Calculated properties

| Formula | Space group | Case | Theory | Result |
|---|---|---|---|---|
| HfPtGe | Pnma | - | r2SCAN | total magnetic moment per atom 0.00 μB/atom |
| Si5C2N4 | Cm | - | HSE06 | calculated minimum direct band gap 3.89 eV; mass density 3.19 g cm⁻³; decomposition energy (negative if stable) 86 meV atom⁻¹ |
| RhSbTe | P2_13 | temperature: 300 | Boltzmann equation in PET-MAD, on a structure that the potential relaxed and DFT didn't | MLIP-BTE fraction of phonon thermal conductivity arising from intermode tunneling at 300 K 1.48 %; 4ph share of the total scattering rate of heat-carrying phonons at 300 K (phonon BTE with an ML potential) 4.2 %; phonon mean free path at which the normalized cumulative κ_L reaches 0.5 (BTE with an MLFF, T = 300 K) 90.9 nm; lattice thermal conductivity along the a axis at 300 K from the Boltzmann transport equation with a machine learning interatomic potential 17.67 W m⁻¹ K⁻¹; lattice thermal conductivity along the b axis at 300 K from the Boltzmann transport equation with a machine-learning potential 17.67 W m⁻¹ K⁻¹; lattice thermal conductivity along the c axis at 300 K (BTE, MLIP) 17.67 W m⁻¹ K⁻¹ |
| KRh2VO6 | Cmc2_1 | - | r2SCAN+U | average volume per atom 14.7 Å^3/atom |
| Li6Zn2In4Ga8Se12S5 | P3m1 | start: r²SCAN | G0W0@r2SCAN | minimum direct gap from r²SCAN-based G₀W₀ 1.85 eV; difference between the direct and fundamental band gaps (G0W0 from r2SCAN) 0.00 eV |
| sulvanite-type copper tantalum telluride | - | carriers: holes | PBEsol, with the gap widened to HSE06's | electronic dielectric constant with a scissor shift to the HSE06 band gap 8.7; static dielectric constant with the band gap corrected to the HSE06 value 9.1 |
| Ca4(O2)F6 | P6_3/mmc | - | r2SCAN+rVV10 | enthalpy of formation -3.73 eV/atom |
| Zn3BeSi2O8 | R3 | - | r2SCAN | calculated E_g 4.07 eV |
| Mg24Bi8N7 | Pm-3m | - | r2SCAN | average volume per atom 17.7 Å^3/atom |
| CsIn5Te8 | P2 | - | r2SCAN+rVV10 | total magnetic moment per atom 0.00 μB/atom |
| Rb5PdO2Te | P4/mmm | (101) surface | r2SCAN+rVV10 | ionization potential 1.45 eV |
| BaGdO3 | R-3c | - | r2SCAN, with independent particles | Im(ñ) of the film at 193 nm 0.53; index of refraction of the film at 193 nm 2.48; absorber thickness for OD = 3 at λ = 193 nm 193 nm |
| Sr4LaBiTe4 | I4/m | - | r2SCAN with the gap of HSE06, with independent particles | Im(ñ) of the film at 248 nm 1.38; index of refraction of the film at 248 nm 2.60 |
| Ac3Au3Sb4 | I-43d | - | r2SCAN | total magnetic moment per atom 0.00 μB/atom |
| KPb2MgZnV3O12 | Ibca | - | r2SCAN+U | shear elastic modulus 45 GPa; Young's modulus 118 GPa |
| PO2F | Pna21 | - | HSE06 | average volume per atom 15.1 Å^3/atom |